We ran r2SCAN with HSE06 band edges on a magnesium dopant on an indium site (Mg(In)) in InGaO3 (R-3) and found that its no-phonon line energy for electron trapping by the defect in charge state 0 is 2.29 eV, its relaxation energy E_rel (electron capture, initial charge 0) is 1.35 eV, its mean phonon energy ħω for electron capture at q = 0 is 45 meV, its lower bound on the Huang–Rhys factor S for electron capture in charge state 0 is 29.9, its classical ΔEb for nonradiative electron capture at charge 0 is 0.16 eV and its PL peak position for radiative electron capture by the 0 charge state is 0.94 eV.
We ran r2SCAN with HSE06 band edges on a strontium vacancy (V(Sr)) in Sr4Hf3SnO12 (P-1) (site 2i at 0.5 0.03 0.25) (remark: further charges may be stable) and found that its no-phonon line energy for electron trapping by the defect in charge state -1 is 4.74 eV, its relaxation energy E_rel (electron capture, initial charge -1) is 1.18 eV, its mean phonon energy ħω for electron capture at q = -1 is 49 meV, its lower bound on the Huang–Rhys factor S for electron capture in charge state -1 is 24.2, its classical ΔEb for nonradiative electron capture at charge -1 is 2.69 eV and its PL peak position for radiative electron capture by the -1 charge state is 3.56 eV.